Calculations on a freestanding HfO$_{2}$ membrane with (001) faces and 6 cation layers, derived from the monoclinic P21/c polymorph (with 1 H2O taken up on each face per 26 Å² cell) with r2SCAN+rVV10 (remark: not checked against measurements) yield an effective CN in cation plane 1, numbered from the surface inward and averaged over both faces of 6.2, an effective CN in cation plane 2, numbered from the surface inward and averaged over both faces of 6.7 and an effective CN in cation plane 3, numbered from the surface inward and averaged over both faces of 6.7. Calculations on a free-standing slab model of the anatase (I41/amd) TiO$_{2}$ (001) surface containing 6 cation layers (2×2 cell, with 1 H2O taken up on each face per 57 Å² cell) with r2SCAN+rVV10 (remark: not checked against measurements) yield an effective CN in cation plane 1, numbered from the surface inward and averaged over both faces of 4.4, an effective CN in cation plane 2, numbered from the surface inward and averaged over both faces of 6.0 and an effective CN in cation plane 3, numbered from the surface inward and averaged over both faces of 6.0.